Y₂IrPdC (space group P4/mmm, tetragonal) was studied in r²SCAN, where its density of states within about 0.2 eV of the Fermi energy equals 0.389 states/eV per atom, its orientationally averaged unscreened plasma frequency equals 4.771 eV, its ħω_p,ab equals 3.627 eV, its Drude ħω_p (c-axis component) equals 6.479 eV, its direction-averaged ρλ equals 14.80 10⁻¹⁶ Ω m² and its ρλ figure of merit for basal-plane transport equals 23.67 10⁻¹⁶ Ω m². Within PBEsol, GeSn3 (space group Cmme) is found to have a cell volume per atom of 34 Å3/atom. Within r²SCAN+D3(BJ), As4Se7 (space group P-1) is found to have a ΔEf of 0.0 eV/atom. Within r²SCAN, Rb₂P₃N₃ (space group Fmmm, orthorhombic) is found to have a cell volume per atom of 25 Å3/atom. SrPbS₂ (space group R3̄m, rhombohedral) was studied in HSE06, where its cell volume per atom equals 27 Å3/atom. Within r²SCAN, CaMnSn (space group P4/nmm, tetragonal) (remark: not the ground state) is found to have a min. optical phonon freq. at Γ (imag. as negative) of 82.45 cm-1. Within HISS, half-Heusler MgCuSb is found to have a density of states within about 0.2 eV of the Fermi energy of 0.067 states/eV per atom. LaFBr2 (space group P63/mmc) (+0.75% uniaxial strain along [11-20]) was studied in r²SCAN+rVV10, where its computed direct band gap equals 4.088 eV. CoRu₇ (space group Fm3̄m, cubic) was studied in r²SCAN (remark: without LO-TO splitting), where its maximum zone-center phonon frequency (no LO-TO splitting) equals 208 cm-1. CdHgSb₂As₂ (space group Pm, monoclinic) was studied in r²SCAN, where its cell volume per atom equals 27 Å3/atom. GeS₂ (germanium(IV) sulfide) (space group I4₁/amd, tetragonal) was studied in MACE-MPA-0 (machine-learned potential), where its min. optical phonon freq. at Γ (imag. as negative) equals -194.2 cm-1. Within revPBE0, Mn2Pb3Se2Te3 (space group R3m) (remark: not the ground state) is found to have a net magnetization of 1.0 μB/atom. Within LDA, SeAs₂O₆F₂ (space group P3̄, trigonal) is found to have a cell volume per atom of 13 Å3/atom. CaZnIn (space group I4/mmm, tetragonal) was studied in PBEsol, where its c33 equals 71.62 GPa, its c44 equals 21.49 GPa, its orientationally averaged unscreened plasma frequency equals 4.507 eV, its ħω_p,ab equals 4.845 eV, its Drude ħω_p (c-axis component) equals 3.740 eV and its direction-averaged ρλ equals 16.94 10⁻¹⁶ Ω m². Within HSE06, CdHgZnSe₃ (space group Pmm2, orthorhombic) (lattice fixed to that of CdHgZnS₃) is found to have a computed direct band gap of 1.363 eV. SrCu₂SiS₄ (space group I4̄2m, tetragonal) was studied in PET-OMAD-S (machine-learned potential), where its ΔEf equals -0.9 eV/atom. Within PBEsol, Mo2SbP (space group Pmn21) (remark: without LO-TO splitting) is found to have a maximum zone-center phonon frequency (no LO-TO splitting) of 381 cm-1. HgSiN₂ (space group I4̄2d, tetragonal) was studied in PET-OMAD-S (machine-learned potential), where its c44 equals 80.90 GPa, its polycrystalline Poisson's ratio ν (Hill average) equals 0.354, its longitudinal sound velocity vl (polycrystalline) equals 5.405 km/s, its aggregate shear-wave velocity VS equals 2.572 km/s and its Debye temperature derived from elastic moduli equals 375.2 K. Within r²SCAN, MgZn₃Ge₂O₈ (space group R3̄m, rhombohedral) is found to have an electron effective mass of 0.28 m_e. CaZn3O4 (space group R3m) was studied in PET-MAD-S 1.6 (machine-learned potential), where its min. optical phonon freq. at Γ (imag. as negative) equals 28.56 cm-1. Pb₂AlTaO₆ (space group Fm3̄m, cubic) was studied in HSE06, where its computed band-gap energy equals 3.8 eV. Within MACE-MPA-0 (machine-learned potential), TiNbMo₃ (space group R3m, rhombohedral) is found to have a ΔEf of -0.1 eV/atom. Within rVV10, Rh2PtCuAl4 (space group C222) is found to have a ΔEf of -0.8 eV/atom. Within PBEsol, Sc₃In₂AlN₆ (space group Amm2, orthorhombic) is found to have a ΔEf of -1.1 eV/atom. HfNb3 (space group P4/mmm) was studied in r²SCAN, where its density of states within about 0.2 eV of the Fermi energy equals 1.614 states/eV per atom, its average electron speed at the Fermi level equals 4.384 10⁵ m/s, its orientationally averaged unscreened plasma frequency equals 7.807 eV, its ħω_p,ab equals 7.672 eV, its Drude ħω_p (c-axis component) equals 8.072 eV and its direction-averaged ρλ equals 4.619 10⁻¹⁶ Ω m². Ca₃STe₂ (space group P3̄m1, trigonal) was studied in GW (G₀W₀@LDA), where its computed direct band gap equals 3.376 eV. Ge3C (space group P63mc) was studied in HSE06, where its min. optical phonon freq. at Γ (imag. as negative) equals 56.68 cm-1. Within BLYP, HfCo₂Au (space group P4/mmm, tetragonal) is found to have a net magnetization of 0.2 μB/atom. In₄Al₂AsSb₅ (space group P3m1, trigonal) was studied in HISS, where its computed band-gap energy equals 0.6 eV. Within MACE-MPA-0 (machine-learned potential), TiNb₅W₂Al₄ (space group I4mm, tetragonal) ([110], [001] shear strain component = +3.6%) (remark: doubtful: the cells may differ in a second way, such as a distortion that only some of them made, so their differences needn't come from the stated change) is found to have a min. optical phonon freq. at Γ (imag. as negative) of -39.33 cm-1. Within LAK, Ta₂WMo₃ (space group Amm2, orthorhombic) is found to have a density of states within about 0.2 eV of the Fermi energy of 0.477 states/eV per atom. Li₂RaGeSe₄ (space group I4̄2m, tetragonal) ((001) in-plane biaxial strain of +0.8%) was studied in B3PW91, where its cell volume per atom equals 27 Å3/atom.